DFT results

Ti4AlGeC2 [P-6m2] by DFT (r2SCAN) → ε<sub>2</sub> at 0.5 eV excluding the intraband (Drude) term 39, ε<sub>2</sub> at 0.75 eV excluding the intraband (Drude) term 31, ε<sub>2</sub> at 1 eV excluding the intraband (Drude) term 31, ε<sub>2</sub> at 1.25 eV excluding the intraband (Drude) term 27, ε<sub>2</sub> at 1.5 eV excluding the intraband (Drude) term 22, ε<sub>2</sub> at 2 eV excluding the intraband (Drude) term 16
VRh<sub>3</sub> [Pmmn] by DFT (r2SCAN) → ε<sub>2</sub> at 3 eV excluding the intraband (Drude) term 27, ε<sub>2</sub> at 5 eV excluding the intraband (Drude) term 7.1
La<sub>2</sub>IrAg [Pnma] by DFT (r2SCAN) → ε<sub>2</sub> at 3 eV excluding the intraband (Drude) term 13, ε<sub>2</sub> at 5 eV excluding the intraband (Drude) term 7.6
ScCuAu<sub>4</sub> [P4/mmm] by DFT (r2SCAN) → ε<sub>2</sub> at 3 eV excluding the intraband (Drude) term 11, ε<sub>2</sub> at 5 eV excluding the intraband (Drude) term 7.0